Computed values

Formula, Space group, Case, Method, Specific surface energy [J m⁻²], observed
Cs2SrCdI6, R3, (01-12) surface, r2SCAN+rVV10, 0.1, -
CeY2Fe9, R-3m, (10-11) surface, r²SCAN, 1.6, -
L21 ScCo2Ge, -, (111) surface, r²SCAN, 1.9, -
V2Mn3C3, C2/m, (10-2) surface, r²SCAN, 1.6, -
Ba3Cd2Sc2As2O5, I4/mmm, (105) surface, r²SCAN, 0.8, -
Co5Ni2, C2/m, (111) surface, r²SCAN, 2.6, -
CaCO3, P-1, (10-1) surface, r²SCAN, 0.6, "CaCO3 (R-3c): surface energy = 0.23 J/m² (single crystal, solid-vapour)"
Mn4Fe3Se8, P-3m1, (02-21) surface, r²SCAN, 0.3, -